When an O atom (bonded to 1 In, 1 Ga and 1 Zn at 1.78 to 2.14 Å) in low-density a-InGaZnO₄ model with ρ = 4.75 g·cm⁻³ (defect-free, melt-quenched sample 5) is calculated with r2SCAN (remark: such values missed their lab check; a learned potential made the glass; the sign means little, as η is near 1), the quadrupole coupling C_Q of ¹⁷O is 3.76 MHz and the field-gradient asymmetry η is 0.95.